First-principles data

crystal  space group  functional  result
KB2PO6  P2_1  r²SCAN  atomic volume 10.7 Å³ per atom
Sr7P2N8  Cmce  r²SCAN  maximum on-site magnetic moment 0.21 μ_B; spontaneous magnetization 0.00 T; magnitude of the spin polarization at the Fermi level 0.0 %; energy change from FM to the most stable non-FM ordering -18 meV per magnetic atom